Computed values

formula	case	theory	remark	E − E_ref (ref.: bulk monoclinic P21/c with isolated H2O at 0 K) [meV per cation]	total energy of the corresponding bulk phase relative to the bulk m-phase (P21/c) [meV per cation]
a free-standing (101) film of 8 cation layers cut from non-polar orthorhombic (Pbcn) Hf0.5Zr0.5O2	indexed on a 4.9 × 5.7 × 5.2 Å cell, Hf and Zr in alternate planes, with 3 H2O taken up on each face per 41 Å² cell	r2SCAN+rVV10	not checked against measurements	113.0	131.9